* methylated a-SiO2 representing SiOCH, with surface densities of 2.8 nm⁻² for Si-CH3 and 1.4 nm⁻² for OH, dichlorobis(cyclopentadienyl)hafnium adsorbed, 1.45 nm² cell: transition-state theory on optB88-vdW//r2SCAN+rVV10 (remark: not checked against measurements; one patch of a glass that a learned potential made; the slab may have a lower form) activation energy of non-dissociative desorption at 250 °C (Arrhenius) 0.97 eV, log10 of the rate constant for non-dissociative desorption in s⁻¹ at 150 °C 6.7, log10 of the rate constant for non-dissociative desorption in s⁻¹ at 250 °C 9.0, log10 of the rate constant for non-dissociative desorption in s⁻¹ at 350 °C 10.5, log10 of the rate constant for non-dissociative desorption in s⁻¹ at 450 °C 11.5
* zinc-blende SiGe, vacancy-fluorine pair (Vac_Si–F_i), an ordered alloy, net spin 2 μB at charge -1 and 1 μB at charge -2: r2SCAN meta-GGA (remark: the same atoms are lower as another defect; the spin is unsure; one charge would lose its carrier to a band; such barriers missed their lab check, and real ones can be far lower) height of the crossing point above the initial-state minimum in the configuration coordinate diagram, electron capture at q = -1 0.06 eV, Marcus-theory energy barrier to electron capture, initial charge -1 0.06 eV, non-radiative hole-capture barrier by Marcus theory, starting from charge state -2 0.88 eV
* gaseous SiH3(NMe2)⁺, doublet, cation of: (dimethylamino)silane: ωB97X-D3(BJ) Hirshfeld charge on Si 0.48 e, Hirshfeld charge per terminal H on the central Si atom -0.03 e, Hirshfeld charge of the dimethylamido group 0.60 e, net Hirshfeld spin population at the Si site 0.04, Hirshfeld spin population of each monatomic H ligand on the central Si 0.02, Hirshfeld spin population on the dimethylamido ligand 0.92
* freestanding (011)-oriented HfO2 thin film 7 cation layers thick, cut from the ferroelectric orthorhombic Pca2_1 phase, polar axis c, bare: r2SCAN+rVV10 (remark: not checked against measurements; it may have no barrier to the lower form; only metastable) mean d(M–O_2c) at the P⁺ surface 2.00 Å, mean Bader charge of 2-coordinate oxygen at the positively polarised face -1.29 e, mean d(M–O_3c) at the P⁺ surface 2.13 Å, mean Bader charge of 3-coordinate oxygen at the positively polarised face -1.32 e